DFT results

## tetragonal YSi₂(103) on trigonal HfS₂(0001)
r²SCAN+rVV10 results
shortest distance across: 2.67 Å
interface dipole: -0.898 eV

## CaZrO₃/Ca₀.₅Pb₀.₅SnO₃ heterojunction on a (001) Ca₀.₅Pb₀.₅SnO₃ substrate
a dielectric-dependent hybrid with spin–orbit coupling results
hole barrier from the first layer into the second: -1.15 eV
computed first layer's gap: 6.15 eV
computed second layer's gap: 3.34 eV

## TiSi₂/GaSb(110) interface
r²SCAN with HSE06 band edges results
remark: this method failed a lab check: a barrier's change between two contacts on one III–V crystal; this method failed a lab check: a barrier's change between two nitrides or other such compounds on Si or Ge
electron barrier: 0.332 eV
hole barrier: 0.206 eV

## 2D heterostructure WSSe/WTeSe
r²SCAN+rVV10 results
binding energy: 17.7 meV/Å²
spacing: 3.54 Å
interface dipole: -0.0337 eV

## fcc Th(111) on hexagonal Nb₂GaC(0001)
r²SCAN+rVV10 results
work of separation: 3.37 J/m²
shortest distance across: 2.96 Å
contact potential: -1.18 eV

## I4122 CdAs2(110) on P42/mnm SnO2(101)
r²SCAN+rVV10 results
work of separation: 0.776 J/m²
shortest distance across: 2.24 Å
interface dipole: -1.21 eV

## B20 PdGa(100) on fcc Cu(100)
r²SCAN+rVV10 results
work of separation: 2.96 J/m²
shortest distance across: 2.41 Å
contact potential: 0.104 eV

## perovskite LaRhO₃(100) grown on cubic Xe(110)
r²SCAN+rVV10 with HSE06 band edges results
valence offset (film less substrate): 2.76 eV
conduction offset (film less substrate): -2.07 eV